{"formula": "Ti5Ge3", "sg": "#193", "case": "point defect Pt_Ge, 1-in-12 replacement", "xc": "HSE", "substitution energy [eV]": 0.32}